Compound & Case & Method & Remark & out-of-plane IR intensity per cell [km/mol] \\
\hline
amorphous SiO2 with 4.1 OH per nm² & band of the Si-O stretch of OH bonded to Si (mixed with the bend of OH bonded to Si; the highest in wavenumber of 3 such; one mode per cell) at the reacting site after the step O-SiHCl2* + H2O → O-SiHCl(OH)* + HCl (earlier: SiHCl3 binds at O-H and loses Cl as HCl), 1.5 nm² cell & PBEsol & not checked against measurements; one small patch, and a learned potential made the glass; the product may have lower forms & 11 \\